Calculated properties

At the HSE06 level, zirconium on the aluminum site (Zr_Al) in aluminium nitride (charge -1, spin 1, about C3v symmetry, nucleus: Al with 4 N at 1.86 to 1.93 Å, 2.84 Å from the atom with the most spin, mean of 3 alike) (remark: the isotropic part lacks core polarization) shows an isotropic ²⁷Al hyperfine coupling a of 1.54 MHz and an axial ²⁷Al hyperfine coupling b (A∥ = a + 2b) of 0.76 MHz. At the DD-PBE0 on HSE06 geometries level, the oxygen-germanium pair (Oᵢ–Ge_Al) in α-aluminium oxide (charge 0, spin 1/2, about C1 symmetry, nucleus: Al with 6 O at 1.82 to 2.13 Å, 1.85 Å from the atom with the most spin) (remark: this charge is never the stable one; the isotropic part lacks core polarization) shows an isotropic ²⁷Al hyperfine coupling a of -14.7 MHz and an axial ²⁷Al hyperfine coupling b (A∥ = a + 2b) of 0.81 MHz.